[GGA-PBEsol] Co1 Ni5 Ru6 Ti2 W2 [I-42m, No. 121]: density of states within about 0.4 eV of the Fermi level = 0.884 states/eV per atom, energy of mixing from TiWRu3Co3 and TiWRu3Ni3 in the P-4m2 structure = -0.208 meV/atom
[HSE] Hf1 Si6 Ta1 Zr1 [P2, No. 3], Nb_Ta center, site fraction 1/4 (remark: doubtful: it includes the strain energy of another functional's geometry): substitution energy = -0.21 eV
[DFT-LDA] PtAg3 [C2/m], (010) surface, 5.7 Å film (remark: doubtful: it includes the strain energy of another functional's geometry): surface energy = 1.75 J/m2
[HSE] Ba3 N1 Sn1 [P63/mmc, No. 194], (11-20) slab, 15.1 Å slab: computed band gap = 0.00 eV
[vdW-DF2] Si2 Ti2 V1 [P4/mbm, No. 127], (100) slab, 9.6 Å slab: net magnetic moment = 0.16 μB/atom
[GGA-PBEsol] Al5 Ga2 Sb7 [I-4m2, No. 119], neutral V_Sb center (site 4 of 4), supercell of 28 atoms: computed gap between filled and empty levels = 0.000 eV
[GGA-PBEsol] Cu1 Ti3 [Pm-3n, No. 223], neutral C_i center, supercell of 32 atoms: density of states within about 0.4 eV of the Fermi level = 1.103 states/eV per atom
[PET-OMat-S (machine-learned potential)] Ce1 Co1 Sb2 [P4/nmm, No. 129], (100) slab, 4.3 Å slab: surface energy = 0.62 J/m2